First-principles data

formula & system & theory & remark & result \\
\hline
amorphous SiO$_2$ with 4.1 OH/nm² & reaction Ru(tmm)(CO)3 → Ru(tmm)(CO)2* + CO (Ru(tmm)(CO)3 = tricarbonyl(trimethylenemethane)ruthenium) at a full inhibitor layer of tris(dimethylamino)(methyl)silane (bound by SiMe(NMe2)3 + H* → SiC5H15N2* + C2H7N; 1.4 per nm²), 1.45 nm² periodic slab, gas held at 10 Pa & transition-state theory on HSE06-D3(BJ)//r2SCAN+rVV10 & not checked against measurements; one patch of a glass that a learned potential made; the slab has a lower form; with estimated vibrations & Arrhenius E$_a$ of the reaction from the adsorbed state at 250 °C 1.93 eV; log10 of the rate constant from the adsorbed state in s⁻¹ at 250 °C -6.6; log10 k$_r$ (reverse reaction, k$_r$ in s⁻¹) at 250 °C 12.0; log10 of the reactive sticking probability at 250 °C -18.6 \\
amorphous HfO$_2$ with 6.7 OH/nm² & reaction O-H* + HfCp(NMe2)3 → O-Hf(C5H5)(NMe2)2* + HNMe2 (HfCp(NMe2)3 = (cyclopentadienyl)tris(dimethylamido)hafnium) at a full inhibitor layer of butylphosphonic acid (bound by BuPO3H2 + OH* → PC4H10O3* + H2O; 3.3 per nm²), less one molecule per cell,, 1.19 nm² periodic slab, gas held at 10 Pa & transition-state theory on HSE06-D3(BJ)//r2SCAN+rVV10 & not checked against measurements; from a constrained structure, not a true saddle; one patch of a glass that a learned potential made; with estimated vibrations & Arrhenius E$_a$ of the reaction from the adsorbed state at 250 °C 0.15 eV; log10 of the rate constant from the adsorbed state in s⁻¹ at 250 °C 6.6; log10 of the reactive sticking probability at 250 °C -1.2 \\
clean tungsten (110) surface & reaction Mo(CO)6 → Mo(CO)5* + CO* at a full inhibitor layer of trimethylamine (bound by NMe3 → C3H8N* + ½ H2; 3.4 per nm²), 1.48 nm² periodic slab, gas held at 10 Pa & transition-state theory on rev-vdW-DF2//r2SCAN+rVV10 & not checked against measurements; from a constrained structure, not a true saddle; other bonds change too; the inhibitors move aside, over an unknown barrier; the top may be a constrained point on the way into the layer; with estimated vibrations & Arrhenius E$_a$ of the reaction from the adsorbed state at 250 °C 0.86 eV; log10 of the rate constant from the adsorbed state in s⁻¹ at 250 °C 2.1; log10 k$_r$ (reverse reaction, k$_r$ in s⁻¹) at 250 °C -27.5; log10 of the reactive sticking probability at 250 °C -11.5 \\
clean platinum (111) surface & reaction Hf(NMe2)4 → C8H23HfN4* + H* (by C-H scission; Hf(NMe2)4 = tetrakis(dimethylamido)hafnium) at a full inhibitor layer of trimethoxy(propyl)silane (bound by Si(nPr)(OMe)3 → SiC6H15O3* + ½ H2; 1.8 per nm²), less one molecule per cell,, 1.67 nm² periodic slab, gas held at 10 Pa & transition-state theory on rev-vdW-DF2//r2SCAN+rVV10 & not checked against measurements; with estimated vibrations & Arrhenius E$_a$ of the reaction from the adsorbed state at 250 °C 0.83 eV; log10 of the rate constant from the adsorbed state in s⁻¹ at 250 °C 5.1; log10 k$_r$ (reverse reaction, k$_r$ in s⁻¹) at 250 °C 4.5; log10 of the reactive sticking probability at 250 °C 0.0 \\
amorphous MoO3 with 4.1 OH per nm² (a model of molybdenum's native oxide) & reaction O-H* + MoO2(acac)2 → O-MoO2(acac)* + Hacac (MoO2(acac)2 = bis(acetylacetonato)dioxomolybdenum), 1.46 nm² cell, gas at 10 Pa & transition-state theory on optB88-vdW//r2SCAN+rVV10 & r2SCAN+rVV10 missed its lab check on sticking probabilities; from a constrained structure, not a true saddle; one patch of a glass that a learned potential made; with estimated vibrations & Arrhenius E$_a$ of the reaction from the adsorbed state at 250 °C 1.82 eV; log10 of the rate constant from the adsorbed state in s⁻¹ at 250 °C -6.5; log10 k$_r$ (reverse reaction, k$_r$ in s⁻¹) at 250 °C -0.1; log10 of the reactive sticking probability at 250 °C -7.8 \\
non-crystalline Si$_3$N$_4$ with 4.3 surface NH$_2$ and 4.3 surface NH per square nanometer & reaction C6H5S* + H2 → PhSH + H* at a full inhibitor layer of benzenethiol (bound by PhSH + NH2* → C6H5S* + NH3; 3.4 per nm²), 1.16 nm² periodic slab, gas held at 10 Pa & transition-state theory on optB88-vdW//r2SCAN+rVV10 & r2SCAN+rVV10 missed its lab check on layers' densities and losses; its edge-sharing tetrahedra may be unusually reactive; one patch of a glass that a learned potential made; the slab has a lower form & Arrhenius E$_a$ of the reaction from the adsorbed state at 250 °C 2.16 eV; log10 of the rate constant from the adsorbed state in s⁻¹ at 250 °C -10.3; log10 k$_r$ (reverse reaction, k$_r$ in s⁻¹) at 250 °C -5.2; k$_B$ T² d ln k$_{des}$/dT for the gaseous product at 250 °C 0.84 eV; log10(k$_{des}$/s⁻¹) of the gaseous product at 250 °C 8.7; log10 of the reactive sticking probability at 250 °C -22.9 \\
Cu$_2$O(100) surface bearing 5.6 bridging OH groups per nm², representing the native oxide of copper & reaction Mo(C6H6)2 → C12H11Mo* + H* (by C-H scission), 1.43 nm² periodic slab, gas held at 10 Pa & transition-state theory on rev-vdW-DF2//r2SCAN+rVV10 & this method missed its lab check on sticking probabilities; a lower path may exist & Arrhenius E$_a$ of the reaction from the adsorbed state at 250 °C 1.40 eV; log10 of the rate constant from the adsorbed state in s⁻¹ at 250 °C -0.4; log10 k$_r$ (reverse reaction, k$_r$ in s⁻¹) at 250 °C -1.3 \\
clean ruthenium (0001) surface & reaction Ru(cymene)(chd) → C16H21Ru* + H* (by C-H scission; Ru(cymene)(chd) = (1,3-cyclohexadiene)(p-cymene)ruthenium) at a full inhibitor layer of butanethiol (bound by BuSH → C4H9S* + ½ H2; 5.7 per nm²), 1.57 nm² periodic slab, gas held at 10 Pa & transition-state theory on rev-vdW-DF2//r2SCAN+rVV10 & not checked against measurements; from a constrained structure, not a true saddle; with estimated vibrations & Arrhenius E$_a$ of the reaction from the adsorbed state at 250 °C 6.78 eV; log10 of the rate constant from the adsorbed state in s⁻¹ at 250 °C -53.0; log10 of the reactive sticking probability at 250 °C -67.4 \\
amorphous Si$_2$N$_2$O surface terminated with 1.7 NH$_2$, 3.4 OH and 3.4 NH groups per nm² & reaction Ru(tmm)(CO)3 → Ru(tmm)(CO)2* + CO (Ru(tmm)(CO)3 = tricarbonyl(trimethylenemethane)ruthenium), 1.18 nm² periodic slab, gas held at 10 Pa & transition-state theory on optB88-vdW//r2SCAN+rVV10 & r2SCAN+rVV10 missed its lab check on sticking probabilities; its edge-sharing tetrahedra may be unusually reactive; one patch of a glass that a learned potential made; the slab has a lower form; with estimated vibrations & Arrhenius E$_a$ of the reaction from the adsorbed state at 250 °C 1.58 eV; log10 of the rate constant from the adsorbed state in s⁻¹ at 250 °C -1.8; log10 k$_r$ (reverse reaction, k$_r$ in s⁻¹) at 250 °C 9.2; log10 of the reactive sticking probability at 250 °C -11.8 \\
clean copper (111) surface & reaction HfCl4 → HfCl3* + Cl* at a full inhibitor layer of diethyl sulfide (bound by Et2S → C4H9S* + ½ H2; 2.7 per nm²), less one molecule per cell,, 1.48 nm² periodic slab, gas held at 10 Pa & transition-state theory on optB88-vdW//r2SCAN+rVV10 & not checked against measurements; the inhibitors move aside, over an unknown barrier; with estimated vibrations & Arrhenius E$_a$ of the reaction from the adsorbed state at 250 °C 0.30 eV; log10 of the rate constant from the adsorbed state in s⁻¹ at 250 °C 10.2; log10 k$_r$ (reverse reaction, k$_r$ in s⁻¹) at 250 °C 11.7; log10(forward TOF / s⁻¹) at 250 °C, without the back reaction 4.1 \\
amorphous TiO$_2$ with 4.1 OH/nm² & reaction C5H7O2* + H2 → Hacac + H* at a full inhibitor layer of acetylacetone (enol) (bound by Hacac + OH* → C5H7O2* + H2O; 2.0 per nm²), 1.46 nm² periodic slab, gas held at 10 Pa & transition-state theory on rev-vdW-DF2//r2SCAN+rVV10 & r2SCAN+rVV10 missed its lab check on layers' densities and losses; one patch of a glass that a learned potential made & Arrhenius E$_a$ of the reaction from the adsorbed state at 250 °C 1.53 eV; log10 of the rate constant from the adsorbed state in s⁻¹ at 250 °C -3.4; k$_B$ T² d ln k$_{des}$/dT for the gaseous product at 250 °C 0.56 eV; log10(k$_{des}$/s⁻¹) of the gaseous product at 250 °C 12.7; log10 of the reactive sticking probability at 250 °C -17.6 \\
bare TiN(100) & reaction Ru(tmm)(CO)3 → Ru(tmm)(CO)2* + CO* (Ru(tmm)(CO)3 = tricarbonyl(trimethylenemethane)ruthenium) at a full inhibitor layer of butanethiol (bound by BuSH → C4H9S* + ½ H2; 5.6 per nm²), less one molecule per cell,, 1.78 nm² cell, gas at 10 Pa & transition-state theory on optB88-vdW//r2SCAN+rVV10 & not checked against measurements; a structure isn't fully relaxed; an upper limit; from a constrained structure, not a true saddle; the inhibitors move aside, over an unknown barrier; the reference layer relaxed to a lower form; the true top may be higher; with estimated vibrations & Arrhenius E$_a$ of the reaction from the adsorbed state at 250 °C 2.67 eV; log10 of the rate constant from the adsorbed state in s⁻¹ at 250 °C -14.4; log10 of the reactive sticking probability at 250 °C -27.2 \\